Simulation summary

DFT (PBE) predicts that Ba6BiNa2O12Sb (space group R-3) has a volume of 18 Å³/atom.